DFT results

RaAgSF (P4/nmm) was studied in hybrid DFT (HSE06), where its lattice parameter a equals 4.340 Å, its length of lattice vector c equals 9.553 Å, its ρ equals 7.103 g/cm3, its average nearest-neighbour interatomic distance equals 2.703 Å and its smallest interatomic separation equals 2.693 Å.